First-principles data

Cd5HgS3Se3 (P3m1, No. 156), neutral vacancy on the Se sublattice (next to 1 Cd and 3 Hg), vs. pure elements, 48 atoms/cell
functional: HSE06
E_f: 2.25 eV